Crystal  Symmetry  System  Method  Remark  Result
BaSrTiPbO6  Pmm2  (001) plane strained biaxially by +2.4%, remaining dimensions unchanged  TPSS  doubtful  directionally averaged hole effective mass (harmonic mean) 1.248 m_0
La2O2Se  P-3m1  under biaxial strain of -0.5% in the (10-10) plane  DFT-r2SCAN  -  directionally averaged hole effective mass (harmonic mean) 1.023 m_0; strain energy 0.671 meV/atom; average in-plane stress (tensile positive) -0.834 GPa
ordered MoTe0.75S1.25  Cm  under biaxial strain of -1.5% in the (100) plane  GLLB-SC  -  directionally averaged hole effective mass (harmonic mean) 2.957 m_0
ordered ZrSi0.5Ge0.5O4  Pmmm  -  DFT-PBEsol  -  directionally averaged hole effective mass (harmonic mean) 2.393 m_0